DFT results

[r2SCAN+rVV10 on rescaled r2SCAN geometries] N3 Ta4 (#139), C trapped at a vacancy of N, lowest-energy N site (remark: not checked against measurements): log₁₀(N_vac/N_host) for a trapped C fraction of 0.5 at T = 100 °C = -9.1, log₁₀(N_vac/N_host) for a trapped C fraction of 0.5 at T = 400 °C = -5.4, log₁₀(N_vac/N_host) for a trapped C fraction of 0.5 at T = 800 °C = -3.6